Task: estimate the SevenNet-l3i5 (machine-learned potential) result for Al₂Nb₃Ti₃C₄ in P3̄m1.
Answer: bulk modulus 177 GPa

Task: estimate the GGA-PBEsol result for NiIr₂Mo₂Si₄ in P3m1.
Answer: density 9.070 g/cm³, mean distance to the nearest neighbour 2.389 Å, lattice constant a 3.887 Å, lattice constant c 10.46 Å and mean distance from the Ir site to its 8 nearest neighbours 2.485 Å